Substitutional rhodium on the germanium site in Ge2N2O (space group #8) (1 in 12) was studied in HSE, where its calculated widest gap near the Fermi level equals 2.167 eV, its calculated gap between filled and empty levels equals 2.167 eV, its net spin moment of the cell equals 1 μB and its largest spin moment on one atom equals 0.509 μB.